YGa5AlN7 (space group R3m)
functional: r²SCAN
crystallographic density D_x: 6.687 g/cm³
nearest-neighbor distance averaged over all atoms: 2.134 Å
lattice constant a: 3.052 Å
lattice parameter c: 51.95 Å
average of the 6 shortest interatomic distances from the Ga site: 2.137 Å